Simulation summary

## Au3Si (space group Pm-3m)
r2SCAN meta-GGA results
ρ: 15.02 g cm⁻³
⟨dNN⟩: 2.892 angstrom
a-axis lattice constant: 4.090 angstrom
Au-site bond length averaged over the 12 nearest neighbours: 2.892 angstrom

## Hg4STe3 (space group Pmm2)
r2SCAN meta-GGA results
remark: without LO-TO splitting
ω_max(Γ): 225 1/cm